Computed values

Compound	System	Functional	Mean Mo-Se bond length [Å]	Mean Mo-C bond length [Å]	Shortest intermolecular Se-H contact [Å]	Shortest intermolecular C-H contact [Å]	Shortest intermolecular H-H contact [Å]
solid Mo(C5H4tBu)2(Se2)	molecular crystal, SG P21/c, 4 f.u./primitive cell	rev-vdW-DF2	2.623	2.325	2.70	2.76	2.27